surface reaction Mo(C₂H₅)Br₃* + H* ⟶ MoBr₃* + C₂H₆* on the Mo(110) slab
functional: r2SCAN+rVV10//rev-vdW-DF2
remark: the same calculation in rev-vdW-DF2 missed its lab check; a reactant or product has no intact minimum; further bonds break past the saddle
activation barrier from the separately adsorbed reactants: 1.06 eV

the reaction Ru(CH3)Cp(CO)2* + H* → RuCp(CO)2* + CH4* on Ru(0001)
functional: optB88-vdW//rev-vdW-DF2
remark: the same calculation in rev-vdW-DF2 missed its lab check; the path may rise further; only an estimate, as no saddle converged
activation barrier from the separately adsorbed reactants: 1.21 eV

surface reaction CHCHCHC* + O* ⟶ CCHCHC* + OH* on the Rh(211) slab
functional: rev-vdW-DF2
remark: this method missed its lab check
activation barrier from the separately adsorbed reactants: 1.12 eV

adsorbed SiF + adsorbed H → adsorbed HF + adsorbed Si over Ir(211)
functional: r2SCAN+rVV10//rev-vdW-DF2
remark: the same calculation in rev-vdW-DF2 missed its lab check
activation barrier from the separately adsorbed reactants: 2.47 eV

NH_ads + O_ads -> OH_ads + N_ads on RhAl(110) (mixed Al/Rh-terminated)
functional: optB88-vdW//rev-vdW-DF2
remark: the same calculation in rev-vdW-DF2 missed its lab check
activation barrier from the separately adsorbed reactants: 2.13 eV

surface reaction TiH(CH₃)Cl₂_ads + H_ads → Ti(CH₃)Cl₂_ads + H₂_ads on Al-terminated Al₃Ti(110)
functional: RPBE//rev-vdW-DF2
remark: the saddle is only one stage's, and another may be higher; DFT didn't follow the whole path
activation barrier from the separately adsorbed reactants: 0.83 eV

elementary step Ti(CH₃)₂(ads) + H(ads) → Ti(CH₃)(ads) + CH₄(ads) on C54-TiSi₂(111) with Si termination
functional: rev-vdW-DF2
remark: this method missed its lab check; a lower path, on which other bonds change too, may exist
activation barrier from the separately adsorbed reactants: 0.86 eV

reaction 2 NH* → NH2* + N* on Mo/N-terminated β-Mo2N(001)
functional: rev-vdW-DF2
remark: this method missed its lab check; a much lower path may exist
activation barrier from the separately adsorbed reactants: 2.13 eV